First-principles data

At the DFT (r2SCAN) level, LiUO2(BO3) (space group P21/c, no. 14) shows an average on-site IFC (Li) of 53 N/m, an average on-site IFC (U) of 736 N/m, an average on-site IFC (B) of 599 N/m and an average on-site IFC (O) of 281 N/m.
According to r²SCAN+rVV10, InSe (space group C2/m, no. 12) has an average on-site IFC (In) of 116 N/m and an average on-site IFC (Se) of 103 N/m.
According to r²SCAN+U, K2Fe(SO4)F3 (space group Pbcn, no. 60) has an average on-site IFC (K) of 36 N/m, an average on-site IFC (Fe) of 323 N/m, an average on-site IFC (S) of 1233 N/m, an average on-site IFC (O) of 363 N/m and an average on-site IFC (F) of 106 N/m.
According to r²SCAN+rVV10, Rb2MnS2 (space group Ibam) has an average on-site IFC (Rb) of 34 N/m, an average on-site IFC (Mn) of 117 N/m and an average on-site IFC (S) of 87 N/m.
According to DFT (r2SCAN), Ag3Co(CN)6 (space group P-31m) has an average on-site IFC (Ag) of 132 N/m, an average on-site IFC (Co) of 609 N/m, an average on-site IFC (C) of 758 N/m and an average on-site IFC (N) of 689 N/m.
At the DFT (r2SCAN) level, AlNbO4 (space group I41md, no. 109) shows an average on-site IFC (Al) of 258 N/m, an average on-site IFC (Nb) of 467 N/m and an average on-site IFC (O) of 244 N/m.
At the DFT (r2SCAN) level, BaZnOSe (space group Cmcm, no. 63) shows an average on-site IFC (Ba) of 76 N/m, an average on-site IFC (Zn) of 138 N/m, an average on-site IFC (O) of 116 N/m and an average on-site IFC (Se) of 106 N/m.
According to r²SCAN+rVV10, SO2 (space group Aea2, no. 41) has an average on-site IFC (S) of 715 N/m and an average on-site IFC (O) of 359 N/m.
According to DFT (r2SCAN), RbSr(CO3)F (space group P-6m2, no. 187) has an average on-site IFC (Rb) of 38 N/m, an average on-site IFC (Sr) of 126 N/m, an average on-site IFC (C) of 894 N/m, an average on-site IFC (O) of 374 N/m and an average on-site IFC (F) of 56 N/m.
According to DFT (r2SCAN), A-type Lu2O3 (space group P-3m1) has an average on-site IFC (Lu) of 260 N/m and an average on-site IFC (O) of 186 N/m.
At the r²SCAN+rVV10 level, fluorite-type SrCl2 (space group Fm-3m) shows an average on-site IFC (Sr) of 70 N/m and an average on-site IFC (Cl) of 54 N/m.
At the r²SCAN+rVV10 level, AgScTe2 (space group P-421m, no. 113) shows an average on-site IFC (Ag) of 50 N/m, an average on-site IFC (Sc) of 78 N/m and an average on-site IFC (Te) of 98 N/m.